Computed values

Compound  System  Theory  Remark  Result
dissociation of adsorbed N$_{2}$ into 2 N adatoms on Ir(211) with NH preadsorbed at 9.1 nm⁻²  surface cell area 1.09 nm²  harmonic transition-state theory on rev-vdW-DF2  this method missed its lab check on clean surfaces' barriers; the layer rearranges into a higher form than its reference, and a lower one may exist; the barrier may be too high, as the path starts above the reactants' lowest state  log10 of the forward rate constant in s⁻¹ (200 °C) -14.0; log10 of the forward rate constant in s⁻¹ (300 °C) -9.5; log10 of the forward rate constant in s⁻¹ (400 °C) -6.4
reaction of adsorbed HF with adsorbed O to form adsorbed OH and adsorbed F on rhodium (100)  -  harmonic transition-state theory on optB88-vdW//rev-vdW-DF2  the same calculation in rev-vdW-DF2 missed its lab check on barriers; a lower minimum lies just before the saddle; the saddle is mainly another motion than the bond's breaking  log10 of the forward rate constant in s⁻¹ (200 °C, per site at unit coverages) 11.4; log10 of the forward rate constant in s⁻¹ (300 °C, per site at unit coverages) 11.3; log10 of the forward rate constant in s⁻¹ (400 °C, per site at unit coverages) 11.2
dissociation of adsorbed TiF$_{4}$ into adsorbed TiF$_{3}$ and adsorbed F on the Al-terminated (110) surface of Al$_{3}$Ti precovered with 15.0 F per nm²  surface cell area 1.4 nm²  harmonic transition-state theory on RPBE//rev-vdW-DF2  the surface itself rearranges; an adsorbed state may be short-lived; the layer has a lower arrangement that the search missed; the layer rearranges into a higher form than its reference, and a lower one may exist; may include a further rebuilding of the surface; a lower path, on which other bonds change too, may exist; only an estimate, as no saddle converged; may be too fast, as any rise to the separated fragments isn't counted; the reactant is unbound in this method, so this means little  log10 of the forward rate constant in s⁻¹ (200 °C) -23.6; log10 of the forward rate constant in s⁻¹ (300 °C) -17.4; log10 of the forward rate constant in s⁻¹ (400 °C) -13.1
HCHO* → CH$_{2}$* + O* on Si-terminated HfSi(210) (b < c < a)  -  harmonic transition-state theory on r2SCAN+rVV10//rev-vdW-DF2  the same calculation in rev-vdW-DF2 missed its lab check on barriers  log10 of the forward rate constant in s⁻¹ (200 °C) 4.8; log10 of the forward rate constant in s⁻¹ (300 °C) 6.3; log10 of the forward rate constant in s⁻¹ (400 °C) 7.4; log10 of the backward rate constant in s⁻¹ (300 °C, per site at unit coverages) -9.6; log10 of the reaction probability per collision from the gas (300 °C) 0.0
the reaction SiH2CH3* → CH3* + SiH2* on Pt(111)  -  harmonic transition-state theory on optB88-vdW//rev-vdW-DF2  the same calculation in rev-vdW-DF2 missed its lab check on barriers; the path may rise further; only an estimate, as no saddle converged; further bonds break past the saddle  log10 of the forward rate constant in s⁻¹ (200 °C) 11.8; log10 of the forward rate constant in s⁻¹ (300 °C) 11.9; log10 of the forward rate constant in s⁻¹ (400 °C) 11.9; log10 of the backward rate constant in s⁻¹ (300 °C, per site at unit coverages) 7.8
loss of one H atom from adsorbed CH$_{3}$C(CH$_{2}$)NH$_{2}$ to the surface, forming CH$_{2}$C(CH$_{2}$)NH$_{2}$* and H*, on Al-terminated NiAl(100)  -  harmonic transition-state theory on rev-vdW-DF2  this method missed its lab check on barriers; a much lower path may exist  log10 of the forward rate constant in s⁻¹ (200 °C) 0.7; log10 of the forward rate constant in s⁻¹ (300 °C) 2.9; log10 of the forward rate constant in s⁻¹ (400 °C) 4.5; log10 of the backward rate constant in s⁻¹ (300 °C, per site at unit coverages) 2.9; log10 of the reaction probability per collision from the gas (300 °C) 0.0
reaction Ru(cymene)(chd)* → Ru(cyclo[CH2CHCHCHCHCH])(cymene)* + H* on Ru(10-15) precovered with 5.9 NH per nm²  1.69 nm² cell, chd: 1,3-cyclohexadiene, cymene: p-cymene  harmonic transition-state theory on optB88-vdW//rev-vdW-DF2  the same calculation in rev-vdW-DF2 missed its lab check on clean surfaces' barriers; the layer rearranges into a higher form than its reference, and a lower one may exist; an adsorbate's ring lies on the surface, and has nearly left its metal; an adsorbed state may be short-lived; the search may have missed a lower arrangement of the layer; may be too fast, as any rise to the separated fragments isn't counted  log10 of the forward rate constant in s⁻¹ (200 °C) 11.1; log10 of the forward rate constant in s⁻¹ (300 °C) 11.5; log10 of the forward rate constant in s⁻¹ (400 °C) 11.8
BH$_{3}$* → BH$_{2}$* + H* on Mo(321) precovered with 10.8 F/nm²  surface cell area 1.11 nm²  harmonic transition-state theory on RPBE//rev-vdW-DF2  the layer rearranges into a higher form than its reference, and a lower one may exist  log10 of the forward rate constant in s⁻¹ (200 °C) 11.1; log10 of the forward rate constant in s⁻¹ (300 °C) 11.4; log10 of the forward rate constant in s⁻¹ (400 °C) 11.7
reaction Ni(CO)4* → Ni(CO)3* + CO* on Ni-terminated δ-Ni2Si(100) (axes b < a < c) precovered with 22.9 Ni per nm²  surface cell area 1.05 nm²  harmonic transition-state theory on RPBE//rev-vdW-DF2  it may split as it lands; may be too fast, as any rise to the separated fragments isn't counted  log10 of the forward rate constant in s⁻¹ (200 °C) 12.6; log10 of the forward rate constant in s⁻¹ (300 °C) 12.6; log10 of the forward rate constant in s⁻¹ (400 °C) 12.6
reaction NH* + O* → OH* + N* on Si-terminated CoSi2(111) precovered with 9.9 N per nm²  surface cell area 1.12 nm²  harmonic transition-state theory on r2SCAN+rVV10//rev-vdW-DF2  the same calculation in rev-vdW-DF2 missed its lab check on clean surfaces' barriers; the surface itself rearranges; the layer rearranges into a higher form than its reference, and a lower one may exist; an adsorbed state may be short-lived; the program warned about an electronic state; may include a further rebuilding of the surface; a lower minimum lies just before the saddle  log10 of the forward rate constant in s⁻¹ (200 °C, per site at unit coverages) 8.8; log10 of the forward rate constant in s⁻¹ (300 °C, per site at unit coverages) 9.6; log10 of the forward rate constant in s⁻¹ (400 °C, per site at unit coverages) 10.2
reaction Ru(Me-amd)2(CO)2* → Ru(CH3NC(CH3)NCH2)(Me-amd)(CO)2* + H* on Al-terminated RuAl(100) precovered with 22.3 Ru per nm²  1.61 nm² cell, Me-amd: N,N'-dimethylacetamidinate  harmonic transition-state theory on r2SCAN+rVV10//rev-vdW-DF2  the same calculation in rev-vdW-DF2 missed its lab check on clean surfaces' barriers; may include the slab's own magnetism; an adsorbed state may be short-lived; the search may have missed a lower arrangement of the layer; may be too fast, as any rise to the separated fragments isn't counted  log10 of the forward rate constant in s⁻¹ (200 °C) 9.1; log10 of the forward rate constant in s⁻¹ (300 °C) 9.8; log10 of the forward rate constant in s⁻¹ (400 °C) 10.4
the reaction SiIN(CH3)2* → SiN(CH3)2* + I* on Mo/Si-terminated tetragonal MoSi2(110)  -  harmonic transition-state theory on RPBE//rev-vdW-DF2  an adsorbate has partly split; the saddle has no imaginary mode on a rigid slab  log10 of the forward rate constant in s⁻¹ (200 °C) 13.0; log10 of the forward rate constant in s⁻¹ (300 °C) 13.1; log10 of the forward rate constant in s⁻¹ (400 °C) 13.1
the reaction ScBr2* → ScBr* + Br* on Sc/Si-terminated ScSi(010) (axes c < a < b)  -  harmonic transition-state theory on r2SCAN+rVV10//rev-vdW-DF2  the same calculation in rev-vdW-DF2 missed its lab check on barriers  log10 of the forward rate constant in s⁻¹ (200 °C) -0.5; log10 of the forward rate constant in s⁻¹ (300 °C) 1.7; log10 of the forward rate constant in s⁻¹ (400 °C) 3.4; log10 of the backward rate constant in s⁻¹ (300 °C, per site at unit coverages) 8.3
the reaction Ni(cyclo[CCHCHCHCH])* → Ni* + cyclo[CCHCHCHCH]* on Al-terminated Ni2Al3(10-11)  -  harmonic transition-state theory on optB88-vdW//rev-vdW-DF2  the same calculation in rev-vdW-DF2 missed its lab check on barriers; the saddle is mainly another motion than the bond's breaking  log10 of the forward rate constant in s⁻¹ (200 °C) -0.9; log10 of the forward rate constant in s⁻¹ (300 °C) 1.7; log10 of the forward rate constant in s⁻¹ (400 °C) 3.4; log10 of the backward rate constant in s⁻¹ (300 °C, per site at unit coverages) 4.1
reaction SiHN(C(CH$_{3}$)(NCH$_{3}$))(CH$_{3}$)* ⟶ Me-amd* + SiH* on a NiSi(010) slab terminated by Ni and Si (cell axes ordered b < a < c)  Me-amd: N,N'-dimethylacetamidinate  harmonic transition-state theory on rev-vdW-DF2  this method missed its lab check on barriers  log10 of the forward rate constant in s⁻¹ (200 °C) 8.9; log10 of the forward rate constant in s⁻¹ (300 °C) 9.7; log10 of the forward rate constant in s⁻¹ (400 °C) 10.2; log10 of the backward rate constant in s⁻¹ (300 °C, per site at unit coverages) 3.7
AlH(CH$_{3}$)I* → AlH(CH$_{3}$)* + I* on Al/Cu-terminated θ-CuAl$_{2}$(101)  -  harmonic transition-state theory on RPBE//rev-vdW-DF2  the saddle has no imaginary mode on a rigid slab  log10 of the forward rate constant in s⁻¹ (200 °C) 12.1; log10 of the forward rate constant in s⁻¹ (300 °C) 12.2; log10 of the forward rate constant in s⁻¹ (400 °C) 12.3; log10 of the backward rate constant in s⁻¹ (300 °C, per site at unit coverages) 10.5; log10 of the reaction probability per collision from the gas (300 °C) 0.0